Calculated properties

HCl on fully dehydroxylated α-quartz SiO2(0001), closed by siloxane bridges, not dissociated, surface concentration 0.70E14 cm-2
functional: HSE06-D3//r²SCAN+rVV10
remark: not checked against measurements
adsorption energy, negative when adsorption is favourable: -0.24 eV

PF3 adsorbed on Co/Si-terminated CoSi(100)
functional: optB88-vdW//rev-vdW-DF2
remark: the same calculation in rev-vdW-DF2 missed its lab check
surface binding energy of the adsorbate, E_b (negative if bound): -1.84 eV
reaction energy to form it from the gases HF, PH3 and H2: -3.38 eV

SiF4/Ge(100) adsorption system, bare p(2×2) substrate with buckled dimers, not dissociated, surface concentration 0.78E14 cm-2
functional: rev-vdW-DF2//r²SCAN+rVV10
remark: the same calculation in r2SCAN+rVV10 missed its lab check
adsorption energy, negative when adsorption is favourable: -0.24 eV

butanal adsorbed on Si(100)-(2×1), with one H on each dimer atom, coverage 0.85 per nm², intact
functional: rev-vdW-DF2//r²SCAN+rVV10
remark: not checked against measurements; at best metastable, as a reacted form is lower in r2SCAN+rVV10
adsorption energy, negative when adsorption is favourable: -0.34 eV

SiMe3Cl adsorbed on hydroxylated monoclinic HfO2(-111), with 2.3 terminal OH and 2.3 bridging OH per nm², not dissociated, surface concentration 0.76E14 cm-2
functional: RPBE-D3//r²SCAN+rVV10
remark: not checked against measurements; at best metastable, as a reacted form is lower in r2SCAN+rVV10
adsorption energy, negative when adsorption is favourable: -0.70 eV

IrH(PF3)4 adsorbed on Ir(111) precovered with 5.0 O per nm², 1.61 nm² cell
functional: rev-vdW-DF2
remark: this method missed its lab check on clean surfaces
surface binding energy of the adsorbate, E_b (negative if bound): -0.68 eV

clean IrO2(110) with adsorbed NH3, not dissociated, surface concentration 0.83E14 cm-2
functional: vdW-DF2
remark: the same calculation in r2SCAN+rVV10 missed its lab check; the thin slab distorts
adsorption energy, negative when adsorption is favourable: -2.13 eV

SiF4 adsorbed on a bare Si0.5Ge0.5(100) slab, p(2×2), dimers buckled, not dissociated, surface concentration 0.82E14 cm-2
functional: ωB97M-V//r²SCAN+rVV10
remark: the same calculation in r2SCAN+rVV10 missed its lab check; one random arrangement of the alloy; at best metastable, as a reacted form is lower in r2SCAN+rVV10
adsorption energy, negative when adsorption is favourable: -0.36 eV

RuCp2 adsorbed on bare bixbyite Y2O3(111), coverage 0.52 per nm², intact
functional: r²SCAN+rVV10
remark: not checked against measurements
adsorption energy, negative when adsorption is favourable: -1.19 eV

RuCp2 adsorbed on hydroxylated monoclinic ZrO2(-111), with 4.5 bridging OH per nm², coverage 0.75 per nm², intact
functional: HSE06-D3//r²SCAN+rVV10
remark: not checked against measurements
adsorption energy, negative when adsorption is favourable: -1.05 eV

Ti(C5Me5)(OMe)3 adsorbed on hydroxylated α-Al2O3(0001), with 15.3 bridging OH per nm², coverage 0.73 per nm², intact
functional: r²SCAN+rVV10
remark: not checked against measurements
adsorption energy, negative when adsorption is favourable: -1.12 eV

C2H2 on B/Rh(111) at an B precoverage of 23.8 atoms/nm², A = 1.01 nm²
functional: r²SCAN+rVV10//rev-vdW-DF2
remark: the same calculation in rev-vdW-DF2 missed its lab check on clean surfaces; the surface itself rearranges; the layer rearranges into a lower form than its reference; the layer has a lower arrangement that the search missed; the slab's lower magnetic state isn't used
surface binding energy of the adsorbate, E_b (negative if bound): -3.63 eV
adsorption energy difference from the bare surface (positive if weaker): -0.48 eV

phenol adsorbed on bare RuAl(110), not dissociated, surface concentration 1.00E14 cm-2
functional: vdW-DF2
remark: the same calculation in r2SCAN+rVV10 missed its lab check
adsorption energy, negative when adsorption is favourable: -0.59 eV

CH3CH2CH2CH3 adsorbed on Ru(10-11)
functional: rev-vdW-DF2
remark: this method missed its lab check
surface binding energy of the adsorbate, E_b (negative if bound): -0.59 eV
E_f (vs. CH4(g), H2(g)): 1.36 eV

H2 adsorbed on Mo(110) precovered with 1.8 CH2CHCH2 per nm², 1.12 nm² cell
functional: RPBE//rev-vdW-DF2
remark: the same calculation in rev-vdW-DF2 missed its lab check on clean surfaces
surface binding energy of the adsorbate, E_b (negative if bound): -0.16 eV

H2S on O-precovered Pt(111) (quarter monolayer, fcc hollows, 2×2 periodicity), not dissociated, surface concentration 0.94E14 cm-2
functional: RPBE
remark: not checked against measurements
adsorption energy, negative when adsorption is favourable: -0.46 eV

SiBr4 adsorbed on a free monolayer of MoS2, coverage 0.72 per nm², intact
functional: r²SCAN+rVV10
remark: not checked against measurements
adsorption energy, negative when adsorption is favourable: -0.45 eV

SiF4 adsorbed on the clean Si-Co-Si-terminated CoSi2(111) surface, not dissociated, surface concentration 0.91E14 cm-2
functional: r²SCAN+rVV10
remark: not checked against measurements; at best metastable, as a reacted form is lower in r2SCAN+rVV10
adsorption energy, negative when adsorption is favourable: -0.25 eV

NO adsorbed on Al/Rh-terminated RhAl(110)
functional: optB88-vdW//rev-vdW-DF2
remark: the same calculation in rev-vdW-DF2 missed its lab check
surface binding energy of the adsorbate, E_b (negative if bound): -1.64 eV
reaction energy to form it from the gases NH3, H2O and H2: 2.46 eV

adsorbed Si2Cl6 on Si-terminated NbSi2(10-12)
functional: rev-vdW-DF2
remark: this method missed its lab check
surface binding energy of the adsorbate, E_b (negative if bound): -0.52 eV
reaction energy to form it from the gases HCl, SiH4 and H2: -5.27 eV

CH3CH2OH adsorbed on Ni(111)
functional: RPBE//rev-vdW-DF2
remark: the same calculation in rev-vdW-DF2 missed its lab check
surface binding energy of the adsorbate, E_b (negative if bound): 0.07 eV
reaction energy to form it from the gases CH4, H2O and H2: 2.00 eV

BMe3 adsorbed on bare NiSi(010), in the setting Pnma, whose b is the shortest axis, not dissociated, surface concentration 0.89E14 cm-2
functional: vdW-DF2
remark: not checked against measurements; the thin slab distorts; the surface is metastable, as it has a lower form
adsorption energy, negative when adsorption is favourable: -0.34 eV

acetic acid adsorbed on bare TiN(111), ending in Ti, not dissociated, surface concentration 1.08E14 cm-2
functional: rev-vdW-DF2
remark: the same calculation in r2SCAN+rVV10 missed its lab check; the program warned about an electronic state; may include a change of the slab's magnetic state; at best metastable, as a reacted form is lower in r2SCAN+rVV10
adsorption energy, negative when adsorption is favourable: -3.12 eV

AlCl3 adsorbed on β-Si3N4(10-10) with 4.5 NH2 and 4.5 NH per nm², coverage 0.76 per nm², intact
functional: CCSD(T)-corrected RPA+rSE//r²SCAN+rVV10
remark: not checked against measurements; counts from the monomer, though the vapour can be largely dimers
adsorption energy, negative when adsorption is favourable: -2.57 eV

adsorption system of Mo(C6H6)2 on hydroxylated TiO2(001) (anatase), 4.7 terminal OH nm^-2, not dissociated, surface concentration 0.78E14 cm-2
functional: rev-vdW-DF2//r²SCAN+rVV10
remark: not checked against measurements; its spin isn't that in which it was relaxed; the gap nearly closes, so it's sensitive to the cell and method; the real surface's reconstruction is left out
adsorption energy, negative when adsorption is favourable: -1.12 eV

HNMe2 adsorbed on bare Cu2O(111), not dissociated, surface concentration 0.81E14 cm-2
functional: HSE06-D3//r²SCAN+rVV10
adsorption energy, negative when adsorption is favourable: -1.94 eV

NbCl5 on the bare copper (111) surface, not dissociated, surface concentration 1.14E14 cm-2
functional: vdW-DF2
remark: the same calculation in r2SCAN+rVV10 missed its lab check
adsorption energy, negative when adsorption is favourable: -0.71 eV

TiCl4 adsorbed on bare 4H-SiC(11-20), coverage 0.93 per nm², intact
functional: rev-vdW-DF2//r²SCAN+rVV10
remark: the same calculation in r2SCAN+rVV10 missed its lab check
adsorption energy, negative when adsorption is favourable: -2.77 eV

NO on clean amorphous InGaZnO4, not dissociated, surface concentration 0.86E14 cm-2
functional: HSE06-D3//r²SCAN+rVV10
remark: not checked against measurements; one small patch, and a learned potential made the glass; a bond of the surface opens
adsorption energy, negative when adsorption is favourable: -0.33 eV

AlMe2Cl adsorbed on bare rutile SnO2(110), not dissociated, surface concentration 0.78E14 cm-2
functional: rev-vdW-DF2//r²SCAN+rVV10
remark: not checked against measurements; depends on the slab's thickness; counts from the monomer, though the vapour can be largely dimers; at best metastable, as a reacted form is lower in r2SCAN+rVV10
adsorption energy, negative when adsorption is favourable: -2.57 eV

H2 adsorbed on bare InP(110), coverage 0.68 per nm², intact
functional: HSE06-D3//r²SCAN+rVV10
remark: the same calculation in r2SCAN+rVV10 missed its lab check
adsorption energy, negative when adsorption is favourable: -0.12 eV

H2S adsorbed on bare TiSi2(001), Strukturbericht type C54, not dissociated, surface concentration 0.64E14 cm-2
functional: rev-vdW-DF2
remark: not checked against measurements; the thin slab distorts; the surface is metastable, as it has a lower form; at best metastable, as a reacted form is lower in r2SCAN+rVV10
adsorption energy, negative when adsorption is favourable: -0.90 eV